methylated amorphous SiO2 (a model of SiOCH), with 2.8 Si-CH3 and 1.4 OH per nm², bis(N,N'-diisopropylacetamidinato)manganese adsorbed, 1.45 nm² cell by ωB97M-V//r²SCAN+rVV10 (remark: not checked against measurements; one patch of a glass that a learned potential made; the slab may have a lower form) => molecular E_ads, negative for exothermic adsorption -1.18 eV
TiN (100), bare, reaction [C4H9S]* + RuCpEt(CO)2 → [C4H9S]Ru(C5H5)Et(CO)* + CO (RuCpEt(CO)2 = dicarbonyl(cyclopentadienyl)(ethyl)ruthenium) at a full inhibitor layer of butanethiol (bound by BuSH → C4H9S* + ½ H2; 5.6 per nm²), 1.78 nm² supercell, gas pressure 10 Pa by transition-state theory on optB88-vdW//r²SCAN+rVV10 (remark: not checked against measurements; from a constrained structure, not a true saddle; its electronic state is in doubt; the reference layer relaxed to a lower form; with estimated vibrations) => Arrhenius activation energy Ea with the adsorbed state as initial state, T = 250 °C 5.36 eV, log k (base 10, k in s⁻¹) for the surface reaction from the adsorbed state at 250 °C -39.6
OH-terminated amorphous HfO2 (6.7 OH nm⁻²), trichloro(cyclopentadienyl)hafnium adsorbed on a full inhibitor layer of butanethiol (bound by BuSH + OH* → C4H9S* + H2O; 3.3 per nm²), 1.19 nm² supercell, gas pressure 10 Pa by transition-state theory on HSE06-D3(BJ)//r²SCAN+rVV10 (remark: not checked against measurements; one patch of a glass that a learned potential made; with estimated vibrations) => log10(θ) at adsorption-desorption equilibrium for the intact molecule, 250 °C, reactions ignored -0.4
clean Cu(111) surface, reaction CoCp(CO)2 → Co(CO)2* + C5H5* (CoCp(CO)2 = dicarbonyl(cyclopentadienyl)cobalt) at a full inhibitor layer of butanethiol (bound by BuSH → C4H9S* + ½ H2; 6.1 per nm²), A = 1.48 nm² per cell by rev-vdW-DF2//r²SCAN+rVV10 (remark: not checked against measurements; a structure isn't fully relaxed; from a constrained structure, not a true saddle; the inhibitors move aside, over an unknown barrier) => transition-state level, with the zero of energy at the separated reactants 6.22 eV, activation energy Ea referenced to the adsorbed state 6.57 eV, shift of the transition-state energy by the inhibitor, inhibited less uninhibited surface, each at its best site 6.51 eV
clean W(110) surface, reaction Hf(NMe2)4 → Hf(NMe2)3* + NMe2* (Hf(NMe2)4 = tetrakis(dimethylamido)hafnium) at a full inhibitor layer of butyltrihydroxysilane (bound by Si(nBu)(OH)3 → SiC4H11O3* + ½ H2; 5.4 per nm²), A = 1.48 nm² per cell by optB88-vdW//r²SCAN+rVV10 (remark: not checked against measurements; a surface atom is drawn up, over an unknown barrier; from a constrained structure, not a true saddle; its electronic state is in doubt) => transition-state level, with the zero of energy at the separated reactants 12.07 eV, activation energy Ea referenced to the adsorbed state 12.85 eV, shift of the transition-state energy by the inhibitor, inhibited less uninhibited surface, each at its best site 15.03 eV
clean Ru(0001) surface, reaction [C5H6O2]H* + Ru(EtCp)2 → [C5H6O2]Ru(EtCp)* + EtCpH (Ru(EtCp)2 = bis(ethylcyclopentadienyl)ruthenium) at a full inhibitor layer of acetylacetone (enol) (bound by Hacac → C5H7O2* + ½ H2; 2.5 per nm²), 1.57 nm² supercell, gas pressure 10 Pa by transition-state theory on rev-vdW-DF2//r²SCAN+rVV10 (remark: not checked against measurements; the product can fall back, so it assumes a further step that takes 1 s; with estimated vibrations) => log10 of the net rate per site in s⁻¹ at 150 °C, ignoring competing reactions -21.9, log10 of the net rate per site in s⁻¹ at 250 °C, ignoring competing reactions -17.9, log10 of the net rate per site in s⁻¹ at 350 °C, ignoring competing reactions -15.1